crystal; system; method; remark; energy of the highest occupied state referenced to the atom-side vacuum level [eV]; lowest unoccupied eigenvalue aligned to the electrostatic vacuum potential on the atom's side [eV]
single Ta atom on free-standing ML 1T-HfS2 with a top-bottom S vacancy pair at the shortest possible separation; adsorption configuration, supercell of 46 atoms excluding the adatom; HSE06+rVV10 on r2SCAN+rVV10 geometries; the spin state depends on the k-mesh; -4.86; -4.53
Ti single atom on defective free-standing 1H-WSe2 monolayer with one missing W atom; deposited from above, final relaxed position, 80 atoms in the periodic sheet; r2SCAN+rVV10; -; -5.28; -5.01
one K atom on free-standing monolayer 1H-MoS2 with a 21.8° tilt boundary of pentagons and heptagons, with S-S bonds; where it lands, in a periodic sheet of 120 atoms; r2SCAN+rVV10; "the cell has a second, opposite boundary; the spin state depends on the k-mesh"; -4.87; -4.81
single Ti atom on free-standing ML 1T-PtSe2 with a top-bottom Se vacancy pair at the shortest possible separation; adsorption configuration, supercell of 46 atoms excluding the adatom; r2SCAN+rVV10; -; -5.40; -4.40